DFT results

With DFT-PBEsol, we obtain for the (110) surface of TaNbMo2 (space group P4/mmm) (9.0 Å film) a work function Φ of 4.59 eV.

With optB86b-vdW, we obtain for the (100) surface of Sn2HgBi2 (space group P-1, no. 2) (slab thickness = 8.8 Å) a work function Φ of 4.43 eV.

Calculations on a (001) slab of ZrNb2Mo2 (ca. 9 Å thick, in the ordered crystal's own setting, outermost Mo sites occupied by W) with DFT-r2SCAN yield a work function Φ of 4.59 eV.

Calculations on the (110) surface of Ta3Si (space group I-4) (14.4 Å film) with DFT (LDA) yield a work function Φ of 4.13 eV.